First-principles data

| Crystal | Case | Method | Remark | Result |
|---|---|---|---|---|
| wurtzite-type ZnO with beryllium substituted on 8.33% of the cation sites | single-domain (0001) epitaxial film, -1% biaxial strain, alloy modeled by one Zn44Be4O48 SQS | r²SCAN | not checked against measurements | elastic stiffness constant C11 223 GPa; elastic stiffness constant C12 133 GPa; elastic stiffness constant C13 117 GPa; elastic stiffness constant C33 252 GPa; elastic stiffness constant C44 40 GPa |
| polar o-ZrO2 with 18.8% of the cations replaced by Gd and 4.69% of the O sites left vacant as compensation | zero stress, single Zr26Gd6O61 SQS, single domain, axis 1 ∥ long axis, axis 3 ∥ P (fluorite reference) | HSE06 | not checked against measurements; the polar phase is strongly distorted; a more distorted form of the stress-free polar phase is lower; linear only in small strains | elastic stiffness constant C11 292 GPa; elastic stiffness constant C22 369 GPa; elastic stiffness constant C33 367 GPa; elastic stiffness constant C23 127 GPa; elastic stiffness constant C13 89 GPa; elastic stiffness constant C12 118 GPa |
| Pca2_1 HfO2:(La,Sc) with 6.25% La and 6.25% Sc on the cation sublattice and 3.12% charge-compensating V_O on the O sublattice | zero stress, single Hf28La2Sc2O62 SQS, single domain, axis 1 ∥ long axis, axis 3 ∥ P (fluorite reference) | LDA | not checked against measurements | elastic stiffness constant C11 376 GPa; elastic stiffness constant C22 362 GPa; elastic stiffness constant C33 368 GPa; elastic stiffness constant C23 123 GPa; elastic stiffness constant C13 124 GPa; elastic stiffness constant C12 150 GPa |
| wurtzite-type GaN with scandium substituted on 16.7% of the cation sites | single-domain (0001) epitaxial film, +2% biaxial strain, alloy modeled by one Ga40Sc8N48 SQS | r²SCAN+rVV10 | not checked against measurements | elastic stiffness constant C11 293 GPa; elastic stiffness constant C12 118 GPa; elastic stiffness constant C13 107 GPa; elastic stiffness constant C33 268 GPa; elastic stiffness constant C44 91 GPa |
| hexagonal wurtzite AlN | (0001)-oriented film, ε = +3% (biaxial), monodomain | PBEsol | not checked against measurements | elastic stiffness constant C11 328 GPa; elastic stiffness constant C12 96 GPa; elastic stiffness constant C13 105 GPa; elastic stiffness constant C33 264 GPa; elastic stiffness constant C44 121 GPa |
| polar o-HfO2 with 6.25% of the cations replaced by Be and 3.12% of the O sites left vacant as compensation | zero stress, single Hf30Be2O62 SQS, single domain, axis 1 ∥ long axis, axis 3 ∥ P (fluorite reference) | r²SCAN+rVV10 | not checked against measurements | elastic stiffness constant C11 347 GPa; elastic stiffness constant C22 381 GPa; elastic stiffness constant C33 387 GPa; elastic stiffness constant C23 129 GPa; elastic stiffness constant C13 111 GPa; elastic stiffness constant C12 136 GPa |
| La-substituted wurtzite AlN (16.7% of all cation sites) with substitution limited to every second c-plane cation layer | relaxed lattice, Al40La8N48 simulation cell, single ferroelectric domain | r²SCAN+rVV10 | not checked against measurements | elastic stiffness constant C11 281 GPa; elastic stiffness constant C12 120 GPa; elastic stiffness constant C13 100 GPa; elastic stiffness constant C33 319 GPa; elastic stiffness constant C44 63 GPa |
| B4 Al0.75Sc0.25N with 2.08% As occupancy of the anion site | single-domain, fully relaxed Al36Sc12N47As supercell, one special quasi-random structure | LDA | not checked against measurements | elastic stiffness constant C11 319 GPa; elastic stiffness constant C12 154 GPa; elastic stiffness constant C13 130 GPa; elastic stiffness constant C33 235 GPa; elastic stiffness constant C44 99 GPa |
| wurtzite Al0.67Sc0.33N with Ca on 2.08% of the cation sites and Ti on 2.08% of the cation sites | stress-free, one quasi-random Al30Sc16TiCaN48 cell, single domain | r²SCAN+rVV10 | not checked against measurements | elastic stiffness constant C11 302 GPa; elastic stiffness constant C12 150 GPa; elastic stiffness constant C13 133 GPa; elastic stiffness constant C33 196 GPa; elastic stiffness constant C44 101 GPa |
| wurtzite-type AlN with yttrium substituted on 4.17% of the cation sites | single-domain, fully relaxed Al46Y2N48 supercell, one special quasi-random structure | r²SCAN | not checked against measurements | elastic stiffness constant C11 380 GPa; elastic stiffness constant C12 137 GPa; elastic stiffness constant C13 110 GPa; elastic stiffness constant C33 355 GPa; elastic stiffness constant C44 114 GPa |
| ZnO (wurtzite), Li content 25% and Ga content 25% of cation sites | single-domain, fully relaxed Zn24Li12Ga12O48 supercell, one special quasi-random structure | r²SCAN | not checked against measurements | elastic stiffness constant C11 167 GPa; elastic stiffness constant C12 85 GPa; elastic stiffness constant C13 76 GPa; elastic stiffness constant C33 175 GPa; elastic stiffness constant C44 40 GPa |
| Hf0.5Zr0.5O2 (polar orthorhombic, No. 29) doped with La and Ta on 12.5% and 12.5% of the cation sites respectively | zero stress, single Hf12Zr12La4Ta4O64 SQS, single domain, axis 1 ∥ long axis, axis 3 ∥ P (fluorite reference) | LDA | not checked against measurements | elastic stiffness constant C11 281 GPa; elastic stiffness constant C22 372 GPa; elastic stiffness constant C33 350 GPa; elastic stiffness constant C23 133 GPa; elastic stiffness constant C13 90 GPa; elastic stiffness constant C12 122 GPa |